Calculated properties

| Compound | Symmetry | Theory | Nearest-neighbour bond length d(Cu–O) [Å] | Nearest-neighbour bond length d(Pb–O) [Å] | Nearest-neighbour bond length d(Y–O) [Å] | Nearest-neighbour bond length d(Sr–O) [Å] |
|---|---|---|---|---|---|---|
| orthorhombic Sr₂Pb₂YCu₃O₈ | #53 | r2SCAN+U | 1.87 | 2.16 | 2.39 | 2.62 |